- MgCdZnO3 in P3m1, -3% biaxial strain in the (0001) plane, other dimensions held: LDA (VWN) computed smallest direct gap 1.254 eV
- hexagonal Al1 Ga1 In2 O6 in P-6m2, no. 187: DFT (PBEsol) computed smallest direct gap 2.169 eV
- tetragonal Al1 As1 In2 N4 in I-4, no. 82: r2SCAN meta-GGA computed smallest direct gap 0.807 eV
- orthorhombic barium titanium oxide, -2.4% (001) biaxial strain, out-of-plane dimension fixed: PBE0 computed smallest direct gap 4.367 eV [experiment: unstrained BaTiO3 (tetragonal, P4mm): smallest direct gap = 3.05 eV (single crystal, 298 K, from k^2 extrapolation, optical absorption edge)]
- trigonal N2 Pb1 Zn2 in P-3m1, no. 164: HSE06+D3(BJ) computed smallest direct gap 0.186 eV
- AlBNP in P3m1, +1% biaxial strain in the (0001) plane: DFT-LDA computed smallest direct gap 1.224 eV
- trigonal Cd3 Se1 Te2 in P3m1, no. 156, under uniaxial strain of -3.6% in the [0001] direction: DFT (PBEsol) computed smallest direct gap 0.364 eV
- Br1 In2 P1, atomically thin sheet: PBE+D3(BJ) computed smallest direct gap 0.913 eV